Simulation summary

At the GGA-PBEsol level, Heusler TmAg2In shows a density of states N(E) averaged over approximately EF ± 0.2 eV of 2.639 states/eV per atom, a mean Fermi velocity ⟨vF⟩ of 1.383 10⁵ m/s, a spin polarization near the Fermi level of -82.47 % and a largest single-site spin moment (m_max) of 1.368 μB.

According to HSE06, the MnAl2Ge(001) surface (Cmcm, No. 63) (3.9 Å film) has a density of states N(E) averaged over approximately EF ± 0.2 eV of 0.412 states/eV per atom, a spin polarization near the Fermi level of -1.46 % and a largest single-site spin moment (m_max) of 2.908 μB.

According to r²SCAN, the YNi2In(10-10) surface (P63/mmc, No. 194) (3.8 Å film) has a density of states N(E) averaged over approximately EF ± 0.2 eV of 0.701 states/eV per atom.

According to vdW-DF3-opt1, the Ta4Mo3(100) surface (C2/m, No. 12) (5.1 Å film) has a density of states N(E) averaged over approximately EF ± 0.2 eV of 1.122 states/eV per atom.